Computed values

At the r2SCAN level, TiNiIrPt (space group Pmmm) shows an EFG tensor eigenvalue Vzz for Ti of -1.43 ×10²¹ V/m², a Ti quadrupolar asymmetry parameter ηQ of 0.90, a modulus of the titanium nuclear quadrupole coupling e²Qq/h of 8.55 MHz, a highest-frequency Ti NQR line of 1.67 MHz, an EFG tensor eigenvalue Vzz for Ni of -1.82 ×10²¹ V/m² and a Ni quadrupolar asymmetry parameter ηQ of 0.11. According to r2SCAN+rVV10, monoclinic C6H4BrNO (space group P2_1/c) has an electron effective mass along b of 6.8 mₑ and an electron mass parallel to the c-axis of 11 mₑ. At the r2SCAN level, triclinic Ag5Au3S4 (space group P1) shows an elastic stiffness constant C45 of -5.4 GPa, an elastic stiffness constant C46 of -9.8 GPa and an elastic stiffness constant C56 of 5.4 GPa. At the r2SCAN level, cubic CoHfInNi (space group F-43m) shows an unsigned on-site spin magnetic moment (Co, w/ SOC) of 1.55 μB, an unsigned on-site spin magnetic moment (Ni, w/ SOC) of 0.54 μB and a net spin moment with SOC of 1.95 μB per formula unit.